First-principles data

Ni3GeSe4 (I-42m), (100) surface, 10.7 Å film | MACE-MPA-0 (machine-learned potential) | surface energy 0.57 J/m²
Cs2AuBi (Cmcm), neutral V_Bi defect, 32-atom simulation cell | DFT (LDA) (remark: doubtful) | net magnetic moment of the simulation cell (spin only) 0.000 μ_B | max. atomic spin moment m_s 0.000 μ_B
Co2Pt, (001) slab, ca. 11 Å thick, outermost cobalt exchanged for rhodium | DFT-PBEsol | net spin moment 1.14 Bohr magnetons per atom
Mg2Zn4S5Te (Cm) | DFT-r2SCAN | calculated energy gap 1.52 eV
Y4Ni6TlInGe8 (I-42m) | r2SCAN+rVV10 | electronic density of states near the Fermi level (within about 0.4 eV) 0.357 states/eV per atom | ΔH_mix relative to Y2Ni3TlGe4 (P-4m2) and Y2Ni3InGe4 (P-4m2) 0.263 meV/atom
Pb6S2TeSe3 (C2) | GW (G0W0@r2SCAN) | calculated energy gap 0.79 eV
CoCu (R-3m) | DFT-HSE06 (remark: doubtful: it includes the strain energy of another functional's geometry) | ΔE_f 0.05 eV/atom
Sc2CoPt3Si4 (P-4m2), Ga_Si defect (site 3 of 3), 1 out of 16 | HISS | electronic density of states near the Fermi level (within about 0.4 eV) 0.301 states/eV per atom
Na5HCl4 (R-3m), (11-20) facet, 7.8 Å thin film | HSEsol | ionisation energy 5.59 eV
PtGaSi (P4/nmm), (100) facet, 10.3 Å thin film | DFT-HSE06 | calculated energy gap 0.00 eV
La2Au4GaGe3 (P-4m2), Tl_Ga defect, 1 out of 4 | MACE-MPA-0 (machine-learned potential) | substitution energy 1.07 eV
BaPdP (P63/mmc) | DFT-HSE06 (remark: doubtful: it includes the strain energy of another functional's geometry) | ΔE_f -1.08 eV/atom
Pb3CdS2Te2 (Pm), Ga_Cd defect, 1 out of 4 | DFT-PBEsol | calculated energy of the lowest unoccupied state relative to the highest occupied state 0.000 eV
La6Te3SeS2 (C2/m), (010) facet, 6.4 Å thin film | EV93 | electron work function 2.25 eV
BaMoWO6 (P312) | DFT-PBEsol (remark: doubtful: the cell and its end members may not have kept one structure) | ΔH_mix relative to BaW2O6 (P-31m) and BaMo2O6 (P-31m) -34.74 meV/atom
Ga4N3As (Cm), (010) facet, 5.0 Å thin film | DFT-PBEsol | ionisation energy 5.37 eV
CrPt2Al4 (C2/m) | DFT-HSE06 | electronic density of states near the Fermi level (within about 0.4 eV) 0.153 states/eV per atom | max. atomic spin moment m_s 3.546 μ_B
Ba3LaFe2O9 (P-3m1), neutral V_Fe defect, 30-atom simulation cell | PBEsol+DMFT | largest persistent d-electron local moment in the paramagnet 3.012 μ_B | largest instantaneous d-shell magnetic moment 3.261 μ_B
Zr6CoSe2 (P31m), neutral H interstitial, 27-atom cell | DFT-HSE06 | electronic density of states near the Fermi level (within about 0.4 eV) 0.458 states/eV per atom
Ti5AuIn4 (P4/mmm) | optPBE-vdW | electronic density of states near the Fermi level (within about 0.4 eV) 0.946 states/eV per atom
SbTeCl (P3m1), neutral Te_i defect, 27-atom simulation cell | HSE06+D3(BJ) | calculated max. energy gap near E_F 0.635 eV | calculated energy of the lowest unoccupied state relative to the highest occupied state 0.635 eV
ZnIn6GeN8 (Pm) | vdW-DF3-opt2 | calculated energy of the lowest unoccupied state relative to the highest occupied state 0.033 eV
rock-salt SrO | DFT-HSE06 | calculated energy gap 4.77 eV; vs measured: band gap = 5.8 eV
Gd7RuI12 (R-3) | DFT-r2SCAN | max. atomic spin moment m_s 7.314 μ_B
CaPb2Te3 (P-3m1), (11-20) facet, 11.3 Å thin film | DFT-r2SCAN | surface energy 0.48 J/m²
Co6GaAl5 (Cmmm), neutral V_Co defect (next to 6 Al and 2 Ga), 36-atom simulation cell | r2SCAN-L (remark: doubtful: the average over energy may be far from the value at the Fermi level itself, and can even change the other way) | electronic density of states near the Fermi level (within about 0.4 eV) 0.431 states/eV per atom
Mg2SiO4 (P-3m1), Hf_Mg defect (site 2 of 2), 1 out of 12 | DFT-HSE06 | calculated max. energy gap near E_F 5.646 eV | calculated energy of the lowest unoccupied state relative to the highest occupied state 0.954 eV; vs measured: undoped Mg2SiO4 (forsterite, Pnma): band gap = 8.4 eV (single crystal)
CsMnVCl6 (P312), neutral vanadium self-interstitial, vs. pure elements, 27 atoms/cell | DFT-r2SCAN (remark: doubtful: the run may have ended in a false, metastable or unconverged electronic or spin state) | defect formation energy -1.18 eV
LaNi2In (Pmma), Pb substituting for In, 1 in 8 | DFT-PBEsol | substitution energy 0.23 eV
LiYI4 (P2/m), two-dimensional crystal, N = 2 layers | DFT-r2SCAN | calculated energy gap 2.67 eV
Y2FeC2 (C2/m), neutral V_C defect (next to 2 Fe), vs. pure elements, 30 atoms/cell | DFT-r2SCAN (remark: doubtful) | defect formation energy 1.21 eV
CaMgCu (Pbcm), neutral Mg_Ca defect, vs. pure elements, 24 atoms/cell | PET-OMat-S (machine-learned potential) | defect formation energy 0.47 eV